Computed values

compound	symmetry	system	theory	result
NbMo6	R-3	neutral Mo-on-Nb antisite defect, 35-atom cell	r2SCAN+D3(BJ)-ATM	D(E) averaged from about 0.4 eV below to about 0.4 eV above EF 0.535 states/eV per atom
ordered CdS0.5Te0.5	Pm	Ag dopant on a Cd site (site 4 of 6), 1 in 12	HSE	calculated largest energy gap near the Fermi level 0.758 eV; calculated HOMO-LUMO gap 0.000 eV